Computed values

## NiMoHf2 (P4/mmm, no. 123)
DFT-HSE06 results
calculated band gap: 0.00 eV

## Cd3Zn5O8 (P3m1)
DFT-PBEsol results
calculated band gap: 0.00 eV

## AlCd2 (Cmmm, no. 65)
DFT-HSE06 results
calculated band gap: 0.00 eV

## CdBa2B2O6 (C2/m, no. 12), +2% axial strain in the [010] direction
RS-DDH results
calculated band gap: 6.21 eV

## ScKSe2 (P-3m1, no. 164)
DD-RSH-CAM results
calculated band gap: 2.89 eV

## Cu3RbTeSe (P3m1, no. 156)
DD-PBE0 results
calculated band gap: 2.73 eV

## GaMo2Ti (P4/mmm, no. 123)
DFT-HSE06 results
calculated band gap: 0.00 eV

## Sc3AuIn2 (P4/mmm)
WC results
calculated band gap: 0.00 eV

## Ga4N2PAs (R3m)
DFT (LDA) results
calculated band gap: 0.00 eV

## CaZn2Sn (Fm-3m)
r²SCAN+rVV10 results
calculated band gap: 0.00 eV

## ZnCo2Nb (Fm-3m, no. 225), ε_biax = +1.2% in the (001) plane
DFT-PBEsol results
calculated band gap: 0.00 eV

## zinc aluminum telluride (ZnAl2Te4) (I-4, no. 82)
DFT-HSE06 results
calculated band gap: 2.51 eV

## magnesium cyanamide (MgCN2) (P63/mmc, no. 194), +6.75% shear, axes [1-100] and [0001]
HISS results
calculated band gap: 5.69 eV

## strontium metasilicate (SrSiO3) (P212121, no. 19), using the BaSiO3 cell parameters
TASK results
calculated band gap: 7.23 eV

## In2TlCs3O6 (C2/m, no. 12)
DFT-HSE06 results
calculated band gap: 2.79 eV

## Cu2AgPS4 (Pmn21, no. 31), ε = +2.4% along [010], all other strain components zero
r²SCANh results
calculated band gap: 2.20 eV

## Hf3Al4B2 (R32)
OFR2 results
calculated band gap: 0.00 eV

## Zn3MgS2Te2 (C2, no. 5), -1.6% axial strain in the [100] direction
mBEEF results
calculated band gap: 2.27 eV

## Li2BaCaSb2 (P-3m1)
MS0 results
calculated band gap: 0.71 eV

## silver plumbite (Ag2PbO2) (C2/c, no. 15), ε_biax = +2.4% in the (010) plane
DD-PBE0 results
calculated band gap: 2.30 eV

## KRbAg2O4 (Amm2)
DFT (LDA) results
calculated band gap: 0.92 eV

## SrIn2P2 (P63/mmc)
evGW@r²SCAN results
calculated band gap: 1.07 eV

## GaCd2Au (R3m, no. 160)
DFT-HSE06 results
calculated band gap: 0.00 eV

## PbCs2SeSO8 (R3m, no. 160)
DFT-HSE06 results
calculated band gap: 5.35 eV